orthorhombic YRuCu intermetallic [Imma, No. 74]
functional: r2SCAN meta-GGA
magnetic moment: 0.00 μB per atom

trigonal lead bismuth telluride PbBi4Te7 [P-3m1, No. 164]
functional: optB86b-vdW
magnetic moment: 0.00 μB per atom

orthorhombic lithium lanthanum antimonide Li4La3Sb4 [Immm, No. 71]
functional: r2SCAN+rVV10
magnetic moment: 0.00 μB per atom

Hf3Ga2N [P4132]
functional: r2SCAN meta-GGA
remark: the magnetic order is undecided
magnetic moment: 0.08 μB per atom